Simulation summary

When a vacancy on the Se sublattice in Sc3In3ZrSe8 (scandium indium zirconium selenide) (#166) (Wyckoff site 18h, x = 0.17, y = 0.83, z = 0.57, growth conditions giving the lowest defect formation energy) is calculated with r2SCAN+rVV10 with HSE06 band edges (remark: further charges may be stable), the ΔE_f(q = +2) with the Fermi energy at the VBM is 2.71 eV, the ΔE_f(q = +1) with the Fermi energy at the VBM is 2.38 eV and the ΔE_f(q = 0) with the Fermi energy at the VBM is 2.27 eV.

When a K-on-Ba substitution in benitoite-type BaSi4O9 (defect formation energy minimized over growth conditions) is calculated with r2SCAN with HSE06 band edges (remark: further charges may be stable), the ΔE_f(q = +1) with the Fermi energy at the VBM is 2.46 eV, the ΔE_f(q = 0) with the Fermi energy at the VBM is 1.52 eV and the ΔE_f(q = -1) with the Fermi energy at the VBM is 2.81 eV.

When the (100) surface of BaY4Si5O17 (P21/m) (ending in 2 O over Y2O7, from the bulk band edges) is calculated with HSE06, the electron affinity χ is 0.98 eV.

We ran r2SCAN with HSE06 band edges on a vacancy on the La sublattice in La2GaN3 (lanthanum gallium nitride) (#15) (8f (0.24, 0.21, 0.85), at equilibrium with the competing phases the host would decompose into) and found that its defect formation enthalpy with the Fermi energy at midgap is 3.79 eV.

We ran r2SCAN on the (11-21) face of Yb-Pd-Sn compound YbPdSn (#189) (0.5 Pd (out of PdSn) termination above 2 Pd and, on the other side, Pd0.5Sn (out of PdSn) termination above Yb) and found that its average surface energy is 1.01 J/m² and its average tensile surface stress (τ_11 + τ_22)/2 is 1.0 N/m.

When the (100) face of DyNiSb2 (dysprosium nickel antimonide) (#129) (DyNiSb2 termination above DyNiSb2) is calculated with r2SCAN, the outward relaxation of surface Dy atoms relative to the slab center is -0.22 Å and the outward relaxation of surface Ni atoms relative to the slab center is -0.33 Å.

When a Li-on-Zn substitution in AgZn2AlTe4 (silver zinc aluminum telluride) (#121) is calculated with r2SCAN+rVV10 with HSE06 band edges, the acceptor level (0/-1) above E_v is 0.05 eV and the acceptor level (0/-1) below E_c is 2.03 eV.

When the (010) surface of CsVF4 (P2/c) (ending in Cs over Cs and 4 F) is calculated with r2SCAN+U, the calculated surface band gap is 1.86 eV.

When Ti on Ta's site in Ca2Ta2O7 (C2/m) is calculated with r2SCAN with HSE06 band edges (remark: further charges may be stable), the donor level (+1/0) above E_v is 1.20 eV, the donor level (+1/0) below E_c is 5.05 eV, the acceptor level (0/-1) above E_v is 1.29 eV and the acceptor level (0/-1) below E_c is 4.95 eV.

When an In-on-Sr antisite in Sr2InTaO6 (strontium indium tantalum oxide) (#12) is calculated with r2SCAN with HSE06 band edges, the FWHM at 300 K of the luminescence from hole capture by a centre of charge -1 is 0.66 eV.

As measured, TiSrO3 (phase not stated) has a defect level above the valence band of 0.6 eV (for Fe, 973 K, acceptor, approximate). When a Fe-on-Sr substitution in cubic TiSrO3 is calculated with r2SCAN with HSE06 band edges (remark: The perfect crystal gains by a distortion that a defect or a carrier set off in another calculation, so it is probably unstable at 0 K, and these numbers are for the undistorted form), the acceptor level (0/-1) above E_v is 3.15 eV and the acceptor level (0/-1) below E_c is 0.19 eV.

When a random solid solution of Sr2V0.467Co0.533O4 (#139) is calculated with r2SCAN+U (remark: One of its two starts of the spins gave no result, and may have been far lower, so its energies are only upper limits), the mean nearest-neighbour V–O distance is 1.89 Å and the mean nearest-neighbour Co–O distance is 1.99 Å.